Calculated properties

As measured, Pd (fcc, Fm-3m) has a mean surface energy of 2.1 J/m². EAM (force field) predicts that a (111)-oriented surface of Pd (t_film = 4.5 Å) has a specific surface energy of 1.2 J/m^2.